{"formula": "HgZn3S4", "sg": "P3m1", "case": "-2% biaxial strain in the (0001) plane", "xc": "DFT (PBEsol)", "remark": "doubtful", "average high-frequency dielectric constant": 7.111, "polarization-averaged long-wavelength refractive index": 2.667}